First-principles data

BaMgB₈ (Pmn2₁, #31), lattice fixed to that of CaMgB₈ | RPBE | electronic DOS in a window of about ±0.4 eV centered on the Fermi energy: 0.061 states/eV per atom